formula & space group & case & functional & remark & surface energy [J/m²] \\
\hline
Ga₆Sn (100) surface & P4/nbm, #125 & 8.6 Å thick film & DFT-HSE06 & doubtful: it includes the strain energy of another functional's geometry & 0.58 \\